Simulation summary

gaseous LaCl2(SMe)⁺ (doublet, rearranged, cation of: dichloro(methanethiolato)lanthanum) was studied in ωB97X-D3(BJ), where its d_min(La–Cl) equals 2.522 angstrom and its La–S distance equals 2.911 angstrom. gaseous LaCl3(thf) (thf: tetrahydrofuran) was studied in PBE0-D3(BJ), where its shortest La-Cl bond in the coordination sphere of the central atom equals 2.606 angstrom, its maximum La-Cl distance between the central atom and its ligands equals 2.617 angstrom, its R(La-O), central atom-ligand equals 2.452 angstrom, its intrinsic atomic orbital charge on the central La equals 1.14 e and its Bader charge of the central La atom equals 2.12 e. Within ωB97X-D3(BJ), gaseous LaCl3(SMe2)⁻ (doublet, anion of: trichloro(dimethyl sulfide)lanthanum) is found to have a shortest central atom–ligand distance d(La–Cl) of 2.692 angstrom, a maximum centre-to-ligand La–Cl distance of 2.704 angstrom, a La–S distance of 3.031 angstrom, a smallest Cl–La–Cl bond angle of 110 °, a largest angle subtended at La by two Cl atoms of 118 ° and a smallest ∠(Cl–La–S) of 74 °.